First-principles data

* AlN, vacancy-Zr pair (Vac_Al–Zr_Al), charge +1, spin 3/2, about Cs symmetry, nucleus: Al with 4 N at 1.85 to 1.89 Å, 3.83 Å from the atom with the most spin, mean of 2 alike: DD-PBE0 on HSE06 geometries (remark: the ground state is unsure) ²⁷Al CQ -6.07 MHz, spin density integrated over the atom's Voronoi cell 0.000 electrons